crystal & theory & remark & result \\
\hline
cubic RuAl(111)/hexagonal Nb₂GaC(0001) junction & r2SCAN+rVV10 & - & work of separation W_sep 5.25 J/m2; minimum interfacial distance 2.30 Å; work function difference (RuAl minus Nb₂GaC) -0.40 eV \\
β-Ga2O3/β-AlGaO3 on β-Ga2O3(001) & a dielectric-dependent hybrid with spin–orbit coupling & - & conduction-band edge of β-AlGaO₃ above that of β-Ga₂O₃ 0.863 eV; computed band gap of β-Ga₂O₃ 5.041 eV; computed band gap of β-AlGaO₃ 6.044 eV \\
crystalline Zr3AlC4 on amorphous HfSiO4 & r²SCAN & a learned potential made the glass; this method failed its lab check & metal gate effective work function 3.756 eV \\
Au(111) on top of Ni₂Si(101) & r2SCAN+rVV10 & - & work of separation W_sep 2.76 J/m2; work of adhesion (capped at twice the metal surface energy) 2.45 J/m2; angle of contact 0 deg; interfacial distance 1.81 Å \\